First-principles data

At the PET-OMAD-S (machine-learned potential) level, In3Ga3Al2As8 (R3m) shows a VRH shear modulus G of 30.12 GPa, a VRH-averaged elastic modulus E of 77.28 GPa, a C11 of 104.9 GPa, a C12 of 39.18 GPa, a C13 of 32.08 GPa and a C33 of 117.5 GPa.

According to PET-MAD-S 1.6 (machine-learned potential), Na2ScInBr6 (R3, no. 146) has a VRH shear modulus G of 6.74 GPa, a VRH-averaged elastic modulus E of 17.91 GPa, a C11 of 25.91 GPa, a C12 of 14.22 GPa, a C13 of 12.93 GPa and a C33 of 24.83 GPa.